Q: What does r2SCAN-D4//ωB97X-D3(BJ) give for the gas-phase dissociative electron attachment e⁻ + Ti(MeCp)Br3 → Ti(MeCp)Br2⁻ + Br (remark: not checked against measurements)?
A: The thermochemical threshold energy at 0 K is 1.77 eV.

Task: estimate the ωB97M-V//ωB97X-D3(BJ) result for F⁻ formation from gaseous RuFCl3 by electron-induced ion-pair dissociation, leaving RuCl3⁺ (remark: not checked against measurements; a ground state's spin is unsure).
Answer: thermochemical threshold energy at 0 K 9.60 eV

Task: estimate the r2SCAN-D4//ωB97X-D3(BJ) result for gaseous SiH3(NCO) (name: (isocyanato)silane) (remark: not checked against measurements; the ion is at best metastable).
Answer: adiabatic electron affinity -0.26 eV and anion vertical detachment energy 1.36 eV

Q: What does LAK on r2SCAN geometries give for an O atom (neighbours Ga at 1.85 Å (which has 4 O), Ga at 1.87 Å (4 O), Ga at 1.98 Å (3 O); 2.47 Å from the defect) at an O vacancy (charge +1; the missing O was bonded to 3 Ga; nearest metals Ga at 1.6 Å, Ga at 2.8 Å, Ga at 2.9 Å, Ga at 3.2 Å and Ga at 3.3 Å) in amorphous Ga2O3 (a-Ga2O3) (remark: not checked against measurements; a learned potential made the glass; this form is never the stable one in HSE06)?
A: The isotropic ¹⁷O hyperfine coupling is -137 MHz, the principal ¹⁷O hyperfine value (smallest in size) is -125 MHz, the principal ¹⁷O hyperfine value (middle in size) is -125 MHz and the principal ¹⁷O hyperfine value (largest in size) is -160 MHz.

Q: What does LC-ωPBE + transition-state theory with a kT/h prefactor give for an In dangling bond (backed by two As and two O) near the interface of Al2O3 on In-terminated InAs(001) (1.0 Å into the InAs from interface 1, the upper cation-terminated (001) face of InAs against Al2O3, total charge 0, reaction: In• + H2 → In-H + H) (remark: one path at one site in one model; the released atom ends up bonded, not free; may include a change elsewhere in the stack; a carrier stays in the bands, so the reacting atoms have another charge; not checked against measurements)?
A: The log10 of the zero-point-corrected forward rate per second (at 125 °C) is -5.0, the log10 of the zero-point-corrected forward rate per second (at 400 °C) is 2.5, the log10 of the zero-point-corrected reverse rate per second (at 125 °C) is -3.1 and the log10 of the zero-point-corrected reverse rate per second (at 400 °C) is 3.7.

Q: What does rev-vdW-DF2 give for AlH(Me-amd) adsorbed on Al-terminated RuAl(100) (Me-amd: N,N'-dimethylacetamidinate) (remark: some starts fell apart, so it may be short-lived)?
A: The net Bader charge on the adsorbate is -1.20 e, the work function change on adsorption (one adsorbate per 1.07 nm²) is -0.56 eV and the highest harmonic wavenumber of the adsorbate is 3052 cm-1.

Q: What does r2SCAN with HSE06 band edges give for a Cu interstitial defect (Cu(i)) in alpha-quartz germanium dioxide [P3121] (under the most favourable growth conditions for the dopant, Δμ_Cu = 0 eV relative to the elemental phase) (remark: a lower state may be missing; not checked against measurements)?
A: The formation energy with Fermi level at valence band top (charge +1) is -2.28 eV and the formation energy with Fermi level in mid gap is 0.47 eV.

Task: estimate the r²SCAN result for the metal with the most spin at an O vacancy (charge +1) in amorphous multicomponent oxide with In, Ga and Zn cations in a mole ratio of 2:3:1 (remark: not checked against measurements; a learned potential made the glass; this method's Ga and In couplings were 30 to 70% too small in two measured radicals; the isotropic part lacks core polarization; such forms are almost never the stable ones; some sites may ionize in a larger cell).
Answer: isotropic ¹¹⁵In hyperfine coupling (mean over 9 sites where that is In) 4418 MHz, isotropic ¹¹⁵In hyperfine coupling (lowest of 9 sites where that is In) 2129 MHz, isotropic ¹¹⁵In hyperfine coupling (highest of 9 sites where that is In) 6663 MHz, scatter (1σ) of the isotropic ¹¹⁵In hyperfine coupling (over 9 sites where that is In) 1731 MHz, isotropic ⁶⁹Ga hyperfine coupling (mean over 16 sites where that is Ga) 1897 MHz and isotropic ⁶⁹Ga hyperfine coupling (lowest of 16 sites where that is Ga) 820 MHz

Task: estimate the transition-state theory on HSE06-D3(BJ)//r2SCAN+rVV10 result for SiCl4 adsorbed on amorphous Si2N2O with surface coverages of 1.7 nm⁻² for NH2, 3.4 nm⁻² for OH and 3.4 nm⁻² for NH (1.18 nm² supercell, gas pressure 10 Pa) (remark: not checked against measurements; one patch of a glass that a learned potential made; the slab has a lower form).
Answer: log10 of the equilibrium fractional coverage by the intact molecule, ignoring reactions (250 °C) -7.1

Task: estimate the PBEsol + transition-state theory with r2SCAN vibrations result for the Al vacancy on Al-terminated D513 Ni2Al3(0001) (unreconstructed surface, lowest-energy termination) (remark: the same calculation in r2SCAN missed its lab check on pure metals' adatoms; this ideal face wouldn't be stable in equilibrium).
Answer: log10 of the defect's own diffusion coefficient in cm²/s at 300 °C -10.4, log10 of the surface mass-transport diffusivity δD in cm³/s at 100 °C (stoichiometric crystal) -44.4, log10 of the surface mass-transport diffusivity δD in cm³/s at 300 °C (stoichiometric crystal) -31.3 and log10 of the surface mass-transport diffusivity δD in cm³/s at 400 °C (stoichiometric crystal) -27.7

Q: What does TASK give for a Si dangling bond (backed by three Si, a centre of the Pb family) near the interface of Si(110) under nitrided SiO2 (distance from interface 2 into the Si: 1.0 Å) (remark: one site in one model; the same calculation in HSE06 failed its lab check)?
A: The effective correlation energy U (charge 0) is 0.87 eV.

Task: estimate the ωB97M-V/SMD//B3LYP-D4 result for the transition state in the aqueous cleavage of the Si-O bond of Si(CH3)3-OSiH3 (a cluster model of a low-k organosilicate) by two HF (3 further explicit waters, etchant at 1 mol/L, its parts already together, direct path with no adduct; at this point: Si-F forms, Si-O breaks and 5 H transfers).
Answer: Si-O Wiberg bond order (bond to the leaving group) 0.36, intrinsic atomic orbital charge on the central Si 1.54 e, intrinsic atomic orbital charge on the leaving O -0.93 e and Si-F Wiberg bond order (forming bond) 0.35

Q: What does optB88-vdW//r2SCAN+rVV10 give for the reaction EtSH → C2H5S* + H* (by C-H scission; EtSH = ethanethiol) on bare Mo(110) slab (slab cell with a surface area of 1.12 nm²) (remark: not checked against measurements)?
A: The reaction energy (from the separated reactants to the adsorbed products) is -1.85 eV.

Task: estimate the HISS result for an O vacancy near the interface of amorphous Al2O3 on bixbyite In2O3(001) (2.4 Å into the bixbyite In2O3 from interface 1, at a site bonded to 4 In) (remark: one site in one model; a metastable level in HSE06; the same calculation in HSE06 missed its lab check).
Answer: transition level above valence band of bixbyite In2O3 (+2/+1) 3.53 eV and transition level above valence band of bixbyite In2O3 (+1/0) 3.36 eV

Task: estimate the r2SCAN+SOC + Boltzmann transport with a constant mean free path result for Bi5Cu4S10 [C2/m] (r2SCAN-relaxed structure, b < c < a) (remark: the same calculation in r2SCAN missed its lab check; so anisotropic that a polycrystal's value can lie far from the mean).
Answer: apparent carrier density from the size of the mean Hall coefficient at 295 K 0.382 ×10²² cm⁻³ and Hall mobility at 295 K per nm of mean free path 2.37 cm²/(V s)

Task: estimate the r2SCAN molecular dynamics result for one impact of a neutral 25 eV Cl atom on bare (0001) face of Ru (perpendicular incidence, nominal impact point 0.1 Å from the topmost Ru, incidence axis 0.10 Å from Ru in the top layer and 1.48 Å from Ru 2.0 Å below that layer, T_s = 0 K, depth zero at the host's topmost atom and increasing into the bulk) (remark: one trajectory, not a mean).
Answer: kinetic energy of the slab (at 0.7 fs) 0.00 eV, kinetic energy of the slab (at 5.9 fs) 0.00 eV, kinetic energy of the slab (at 11 fs) 0.01 eV, kinetic energy of the slab (at 16.4 fs) 0.44 eV, kinetic energy of the slab (at 19.6 fs) 5.16 eV and kinetic energy of the slab (at 29.2 fs) 16.82 eV

Task: estimate the LAK on r2SCAN geometries result for an O atom (bonded to 1 In and 2 Zn at 1.88 to 2.04 Å) in amorphous multicomponent oxide with In, Ga and Zn cations in a mole ratio of 3:1:2 (pristine, quenched model 5) (remark: such values missed their lab check; a learned potential made the glass).
Answer: quadrupole coupling C_Q of ¹⁷O 3.69 MHz

Q: What does RPBE//r2SCAN+rVV10 give for the reaction Ba(acac)* + F* + Hacac(g) → Ba(acac)2* + HF(g) at a top Ba atom (originally bonded to 7 F) on BaF2(111) (1.48 nm² cell) (remark: not checked against measurements)?
A: The reaction energy of the ligand's uptake is 1.13 eV.

Q: What does LAK + Boltzmann transport with a constant mean free path give for PbTaS2 [P63/mmc] (after r2SCAN structural relaxation) (remark: not checked against measurements)?
A: The transverse orbital magnetoresistance Δρ/ρ (averaged over three axes, with field times mean free path at 100 T nm) is 1.0 %, the transverse orbital magnetoresistance Δρ/ρ (averaged over three axes, with field times mean free path at 1000 T nm) is 19 %, the longitudinal orbital magnetoresistance Δρ/ρ (averaged over three axes, with field times mean free path at 100 T nm) is 0.49 % and the longitudinal orbital magnetoresistance Δρ/ρ (averaged over three axes, with field times mean free path at 1000 T nm) is 5.6 %.

Task: estimate the r²SCAN result for polar orthorhombic Hf0.5Zr0.5O2 (space group 29) with a cation-site Sn fraction of 6.25% (biaxially strained (0%) (111) film, one Hf15Zr15Sn2O64 special quasi-random supercell, monodomain state, direction 1 the long axis and direction 3 the polar axis, with P measured from fluorite) (remark: not checked against measurements).
Answer: piezoelectric constant d33,f of a clamped film (along its normal) -3.09 pm/V

Q: What does RPBE on rescaled r2SCAN geometries give for a free-standing [111] NW (diameter 1.18 nm) of PtAl [P213] (64 atoms/cell, cell formula Al32Pt32) (remark: this method missed its lab check on elements' work functions)?
A: The work function is 4.52 eV.

Task: estimate the PBEsol on r2SCAN geometries result for the coherent (111) twin boundary in gallium phosphide [F-43m] (rotational twin, free-hole concentration 2×10²⁰ cm⁻³) (remark: not checked against measurements).
Answer: fault energy 16.0 mJ/m²

Task: estimate the HSE06 ΔSCF result for the mean line of the regular Hf atoms inside the orthorhombic HfO2 in a stack of o-HfO2(100)/a-Al2O3 heterostructure (remark: one small model of the interface).
Answer: difference of the Hf 4f binding energy from that of gaseous HfF4 (the solid's counted from the valence band maximum of orthorhombic HfO2, and the gas's from the vacuum level) -11.66 eV

Q: What does r2SCAN-D4//PBE0-D3(BJ) give for the gas-phase reaction GeH2Br2 → GeHBr2 + H?
A: The bond dissociation enthalpy at 298 K is 314.2 kJ/mol.